## MgZnO2 (Pmc21) with Nb on 12.5% of the Zn sites (2.6×10²¹ cm⁻³), ordered alloy, periodic array of neutral dopants, at the undoped r2SCAN lattice, site symmetry m, no spin-orbit coupling
TASK on r²SCAN geometries results
remark: not checked against measurements; the host is distorted throughout the cell; another form is close in energy, and other methods may prefer it
average minority-spin Nb d-level energy in the conduction band above the valence-band edge: 6.01 eV
minority-spin Nb d resonant band minimum in the conduction band relative to the VBM: 5.15 eV
upper edge of the minority-spin niobium d level in the conduction band above the valence-band maximum: 6.68 eV
electron occupancy of the spin-down (minority) Nb d level in the conduction band: 0.0 %
Nb weight of the minority-spin Nb d level in the CB: 67 %